{"formula": "reaction Pt(CH3)2(cod)* → Pt(cyclo[CH2CH2CHCHCH2CHCHCH])(CH3)2* + H* on Pt(111)", "case": "cod: 1,5-cyclooctadiene", "xc": "RPBE//rev-vdW-DF2", "remark": "this method puts whole depositions too far uphill; an adsorbate's ring lies on the surface, and has nearly left its metal", "surface reaction energy ΔE, each adsorbate in its own cell [eV]": -0.28}
{"formula": "reaction Sc(cyclo[C(CH2)CHCHCHCH])(MeCp)* → Sc(MeCp)* + cyclo[C(CH2)CHCHCHCH]* on Sc/Si-terminated ScSi(010) (axes c < a < b)", "xc": "optB88-vdW//rev-vdW-DF2", "remark": "this method puts whole depositions too far uphill", "surface reaction energy ΔE, each adsorbate in its own cell [eV]": 0.79}
{"formula": "bare MgO(100) slab", "case": "etch step COF2(g) → COF (on 1 Mg and 1 O) + F (on 2 Mg), with the surface's Mg-O parted (COF2 breaking its C-F bond), cell area 1.41 nm²", "xc": "RPBE//r2SCAN+rVV10", "remark": "not checked against measurements; the product is barely a minimum", "reaction energy from separated reactants to product [eV]": -0.21}
{"formula": "BH3* + F* → BH2* + HF* on Ru(0001) (11.8 F/nm² precoverage)", "case": "supercell area of 1.02 nm²", "xc": "rev-vdW-DF2", "remark": "not checked against measurements; an adsorbed state may be short-lived", "surface reaction energy ΔE, each adsorbate in its own cell [eV]": -0.89}
{"formula": "Si(001)-2×1 slab with Ge as its top layer and no other adsorbates", "case": "reaction SbH* → Sb* + H* (decomposition of an adsorbed fragment; the group's H moves to a surface Ge atom that is two bonds from its site) bridging the two atoms of one dimer (Ge and Ge), cell area 2.36 nm²", "xc": "r2SCAN+rVV10", "remark": "not checked against measurements; the path was followed in a higher electronic state", "reaction energy (E_products − E_reactants) [eV]": -0.05}
{"formula": "β2(2×4) reconstruction of otherwise bare InAs(001)", "case": "reaction C2H5* + H* → C2H6(g) (recombinative desorption) at a threefold atom at the trench's edge and the dimer atom that it bears (In-C2H5 and As-H), 2.96 nm² supercell", "xc": "r2SCAN+rVV10", "remark": "not checked against measurements", "reaction energy with products at infinite separation [eV]": -0.29, "reaction energy to the adsorbed products, before desorption [eV]": -0.61, "desorption energy of the volatile product [eV]": 0.32}
{"formula": "H atom transfer from adsorbed CH3CHNCH3 to the Al-terminated Ni2Al3(10-11) surface, leaving CH3CNCH3*", "xc": "rev-vdW-DF2", "remark": "not checked against measurements", "surface reaction energy ΔE, each adsorbate in its own cell [eV]": 0.03}
{"formula": "reaction Ir(cod)(Cp)* + H* → Ir(cod)* + CpH* on Ir(100)", "case": "cod: 1,5-cyclooctadiene", "xc": "RPBE//rev-vdW-DF2", "remark": "this method puts whole depositions too far uphill", "surface reaction energy ΔE, each adsorbate in its own cell [eV]": -2.68}
{"formula": "formation of SiH2CH3* and H* from SiH3CH3* on the Ni/Si-terminated NiSi(111) slab with Cl preadsorbed at an areal density of 6.9 nm⁻²", "case": "supercell area of 1.16 nm²", "xc": "RPBE//rev-vdW-DF2", "remark": "not checked against measurements; the layer rearranges into a higher form than its reference, and a lower one may exist", "surface reaction energy ΔE, each adsorbate in its own cell [eV]": -0.06}
{"formula": "reaction H2* + Cl* → HCl* + H* on Si-terminated MnP-type RhSi(011) (axes b < a < c) precovered with 8.8 Cl per nm²", "case": "supercell area of 1.58 nm²", "xc": "rev-vdW-DF2", "remark": "not checked against measurements", "surface reaction energy ΔE, each adsorbate in its own cell [eV]": 0.04}
{"formula": "reaction AlH(CH3)2* → AlH(CH3)* + CH3* on Al/Ni-terminated NiAl(110) precovered with 3.0 (EtCp) per nm²", "case": "supercell area of 1.64 nm²", "xc": "RPBE//rev-vdW-DF2", "remark": "this method puts whole depositions too far uphill; an adsorbed state may be short-lived", "surface reaction energy ΔE, each adsorbate in its own cell [eV]": -0.13}
{"formula": "cleavage of CH2C(CH)N* into CH2CCH* and N* on the Al/Cu-terminated (101) surface of θ-phase CuAl2", "xc": "r2SCAN+rVV10//rev-vdW-DF2", "remark": "not checked against measurements; the surface itself rearranges", "surface reaction energy ΔE, each adsorbate in its own cell [eV]": -0.01}
{"formula": "Re(0001) with 1.0×10¹⁴ O/cm² on its terrace", "case": "etch step *Re + *O → ReO(g) (the Re is an adatom, and takes O from the terrace), 1.05 nm² supercell", "xc": "RPBE//r2SCAN+rVV10", "remark": "not checked against measurements; the open-shell product is less sure", "ΔE_rxn (to separated products) [eV]": 6.03, "energy to desorb the gaseous product [eV]": 5.17, "energy to desorb the gaseous product from its lowest-energy adsorbed form found [eV]": 5.63}
{"formula": "hydroxylated bixbyite In2O3(111), OH_br density = 3.4 nm⁻² (br = bridging)", "case": "reaction OH* + H2S → SH* + H2O (surface group's replacement), 1.78 nm² supercell", "xc": "rev-vdW-DF2//r2SCAN+rVV10", "remark": "not checked against measurements; the product isn't quite the equation's", "energy change on going from the separated reactants to the separated products [eV]": -0.57, "E_rxn with the gaseous product still adsorbed, relative to the separated reactants [eV]": -0.89, "desorption energy of the volatile product [eV]": 0.32}
{"formula": "reaction Hf(NH3)CpCl* → Hf(NH2)CpCl* + H* on Hf/N-terminated HfN(100)", "xc": "RPBE//rev-vdW-DF2", "remark": "this method puts whole depositions too far uphill", "surface reaction energy ΔE, each adsorbate in its own cell [eV]": -1.74}
{"formula": "reaction Ni(Me-amd)2* → Ni(CH3NC(CH3)NCH2)(Me-amd)* + H* on Ni(111)", "case": "Me-amd: N,N'-dimethylacetamidinate", "xc": "r2SCAN+rVV10//rev-vdW-DF2", "remark": "this method puts whole depositions too far uphill", "surface reaction energy ΔE, each adsorbate in its own cell [eV]": -0.15}
{"formula": "densified amorphous SiO2 network", "case": "reaction Si-O + NH3 → Si-NH2 + H-O of one molecule with one Si-O bond, scission of a representative 1.62 Å bond, with 4 O around the attacked silicon and 2 Si subtending 137° at the leaving oxygen", "xc": "r2SCAN on r2SCAN+rVV10 geometries", "remark": "the same calculation in r2SCAN+rVV10 missed its lab check on reaction energies; the glass is a bond-switching model; other bonds change too; the attacked bond doesn't fully break", "overall reaction energy from the free gas molecule and guest-free glass to the product (negative if downhill) [eV]": 1.72}
{"formula": "the reaction SiBr3CH3* → SiBr2CH3* + Br* on Mo/Si-terminated tetragonal MoSi2(110)", "xc": "optB88-vdW//rev-vdW-DF2", "remark": "not checked against measurements", "surface reaction energy ΔE, each adsorbate in its own cell [eV]": -0.43}
{"formula": "the reaction Ta(CH3OH)(CH3O)3(NH2)* → Ta(CH3O)3(NH2)* + CH3OH* on N-terminated ε-TaN(10-11)", "xc": "RPBE//rev-vdW-DF2", "remark": "this method puts whole depositions too far uphill", "surface reaction energy ΔE, each adsorbate in its own cell [eV]": -0.97}
{"formula": "the reaction CH3OH* → CH3O* + H* on Rh(111) precovered with 1.9 (EtCp) per nm²", "case": "1.57 nm² cell", "xc": "RPBE//rev-vdW-DF2", "remark": "not checked against measurements", "surface reaction energy ΔE, each adsorbate in its own cell [eV]": 0.42}
{"formula": "Ge(110) with H termination away from the reaction site", "case": "reaction SiH2CH3* + H* → SiH2* + CH4(g) (elimination from an adsorbed fragment; the group's CH3 leaves with the other site's H) at two bonded surface atoms (Ge-SiH2CH3 and Ge-H), 1.36 nm² supercell", "xc": "r2SCAN+rVV10", "remark": "not checked against measurements; other bonds change too", "reaction energy with products at infinite separation [eV]": 1.42, "reaction energy to the adsorbed products, before desorption [eV]": 1.30, "desorption energy of the volatile product [eV]": 0.12}
{"formula": "loss of one O atom from adsorbed HCOOH to the Mo(110) surface, leaving CHOH* and O*, at a CH2CHCHCH2 precoverage of 1.8 per nm²", "case": "supercell area of 1.12 nm²", "xc": "r2SCAN+rVV10//rev-vdW-DF2", "remark": "not checked against measurements; the layer has a lower arrangement that the search missed", "surface reaction energy ΔE, each adsorbate in its own cell [eV]": -1.37}
{"formula": "Si(100)-(2×1), with one F on each dimer atom", "case": "etch step (*Si)2(*SiF)SiF + F(g) → (*Si)2SiF2 + *SiF• (F• breaking the Si-Si dimer bond; biaxially strained by -2%), 1.14 nm² cell", "xc": "HSE06-D3(BJ)//r2SCAN+rVV10 with a ωB97M-V cluster correction", "remark": "not checked against measurements", "reaction energy from separated reactants to product [eV]": -3.87}
{"formula": "reaction ZrCp2Cl* → ZrCp2* + Cl* on Si-terminated ZrSi2(021) (axes c < a < b)", "xc": "RPBE//rev-vdW-DF2", "remark": "this method puts whole depositions too far uphill", "surface reaction energy ΔE, each adsorbate in its own cell [eV]": -0.30}
{"formula": "reaction Al(CH3CH(CH2)CH3)3I* + Cu* → Al(CH3CH(CH2)CH3)2I* + Cu(CH3CH(CH2)CH3)* on Al/Cu-terminated η2-CuAl(001) (axes b < c < a)", "xc": "optB88-vdW//rev-vdW-DF2", "remark": "this method puts whole depositions too far uphill", "surface reaction energy ΔE, each adsorbate in its own cell [eV]": -0.74}
{"formula": "decomposition of surface-bound Al(CH3CH(CH2)CH3)(C5H5) into adsorbed Al(CH3CH(CH2)CH3) and cyclopentadienyl fragments on the (110) face of RuAl terminated by aluminum and ruthenium", "xc": "r2SCAN+rVV10//rev-vdW-DF2", "remark": "this method puts whole depositions too far uphill; an adsorbate's ring lies on the surface, and has nearly left its metal; the slab's lower magnetic state isn't used", "surface reaction energy ΔE, each adsorbate in its own cell [eV]": -0.55}
{"formula": "hydroxylated bixbyite Y2O3(111), with 3.1 bridging OH per nm²", "case": "reaction O-H* + Si2Cl6 → O-Si(SiCl3)Cl2* + HCl (first ligand exchange; SiCl3 = trichlorosilyl), 1.94 nm² cell", "xc": "ωB97M-V//r2SCAN+rVV10", "remark": "not checked against measurements; other bonds change too", "energy change on going from the separated reactants to the separated products [eV]": -2.19, "E_rxn with the gaseous product still adsorbed, relative to the separated reactants [eV]": -2.51, "desorption energy of the volatile product [eV]": 0.33}
{"formula": "H atom transfer from adsorbed CH3O to the Si-terminated Mo5Si3(110) surface, leaving HCHO*", "xc": "rev-vdW-DF2", "remark": "not checked against measurements", "surface reaction energy ΔE, each adsorbate in its own cell [eV]": -0.02}
{"formula": "uncovered Co(0001) surface", "case": "reaction F* + BF2* → BF3 (ligand's removal by a reducing agent's fragment; following BF3 → BF2* + F*; the grafted B is bonded to two Co of the surface), 0.84 nm² supercell", "xc": "r2SCAN+rVV10", "remark": "not checked against measurements", "reaction energy with products at infinite separation [eV]": -0.03, "reaction energy to the adsorbed products, before desorption [eV]": -0.26, "desorption energy of the volatile product [eV]": 0.22}
{"formula": "GeSe (amorphous)", "case": "reaction Ge-Se + HF → Ge-F + H-Se of one molecule with one Ge-Se bond, scission of a representative 2.4 Å bond, with 4 Se around the attacked germanium and 2 Ge subtending 98° at the leaving selenium", "xc": "r2SCAN on r2SCAN+rVV10 geometries", "remark": "the same calculation in r2SCAN+rVV10 missed its lab check on reaction energies; a learned potential made the glass", "overall reaction energy from the free gas molecule and guest-free glass to the product (negative if downhill) [eV]": 0.83}
{"formula": "Al-adatom (2 × 2) structure of the clean AlN(0001) surface", "case": "reaction SiH2Cl2(g) → SiH2Cl* + Cl* (dissociative adsorption; SiH2Cl goes to the Al rest atom and Cl to the Al adatom) at an adatom and the nearest rest atom (bare Al and bare Al), cell area 1.00 nm²", "xc": "RPBE//r2SCAN+rVV10", "remark": "not checked against measurements; other bonds change too; the product isn't quite the equation's", "reaction energy relative to the separated reactants [eV]": -2.86}
{"formula": "*SiCl3F → *SiCl3 + *F on the Co/Si-terminated CoSi2(110) facet", "xc": "r2SCAN+rVV10//rev-vdW-DF2", "remark": "not checked against measurements", "surface reaction energy ΔE, each adsorbate in its own cell [eV]": -0.63}